First-principles data

When Ba2Eu2Bi2O in I4/mmm is calculated with r2SCAN+rVV10, the d<sub>NN</sub>(Eu–O) is 2.52 Å, the d<sub>NN</sub>(Ba–O) is 2.99 Å and the d<sub>NN</sub>(Eu–Bi) is 3.44 Å. When monoclinic Rb<sub>2</sub>NpF<sub>7</sub> in C2/c is calculated with r2SCAN+U, the d<sub>NN</sub>(Np–F) is 2.14 Å and the d<sub>NN</sub>(Rb–F) is 2.79 Å. When tetragonal K<sub>2</sub>CaNpF<sub>8</sub> in I-4m2 is calculated with DFT-r2SCAN, the d<sub>NN</sub>(Np–F) is 2.29 Å, the d<sub>NN</sub>(Ca–F) is 2.42 Å and the d<sub>NN</sub>(K–F) is 2.60 Å. We ran DFT-r2SCAN on rhombohedral In<sub>2</sub>Ta<sub>3</sub>Se<sub>6</sub> in R32 and found that its d<sub>NN</sub>(Ta–Se) is 2.60 Å and its d<sub>NN</sub>(In–Se) is 2.98 Å.